Simulation summary

| compound | space group | functional | inverse volume compressibility [GPa] |
|---|---|---|---|
| La$_{4}$GaN$_{2}$ | Cmcm, orthorhombic | r2SCAN | 66.4 |
| LiPb$_{2}$B$_{5}$O$_{10}$ | P2$_{1}$/m, monoclinic | r2SCAN | 55.4 |
| Ti$_{2}$NbIn | P4/mmm, tetragonal | r2SCAN | 105 |
| MgCdSi$_{2}$As$_{4}$ | I$\bar{4}$, tetragonal | r2SCAN | 66.9 |
| Y$_{3}$MgRuIr$_{2}$Zn$_{2}$ | Amm2, orthorhombic | r2SCAN | 109 |
| V3Ru4Ge | R-3m | r2SCAN | 249 |
| MgWPt$_{6}$ | P4/mmm, tetragonal | r2SCAN | 241 |
| Y$_{8}$Ge$_{5}$As | I$\bar{4}$, tetragonal | r2SCAN | 72.3 |
| GaPSe$_{2}$S$_{2}$ | P222, orthorhombic | r2SCAN+rVV10 | 11.5 |
| La$_{4}$Rh$_{7}$P$_{6}$ | Im$\bar{3}$m, cubic | r2SCAN | 127 |
| CaGa$_{4}$S$_{7}$ | Pmn2$_{1}$, orthorhombic | r2SCAN | 23.0 |
| chalcopyrite zinc silicon nitride | - | r2SCAN | 217 |
| Ti$_{3}$VS$_{6}$ | R$\bar{3}$, rhombohedral | r2SCAN | 67.7 |
| Zr9Zn4O3 | P63/mmc | r2SCAN | 136 |
| Ba$_{3}$P$_{4}$O$_{13}$ (barium tetrapolyphosphate) | P1, triclinic | r2SCAN | 51.5 |
| Tl$_{2}$Al$_{2}$Sb$_{2}$O$_{7}$ | P$\bar{3}$m1, trigonal | r2SCAN | 41.9 |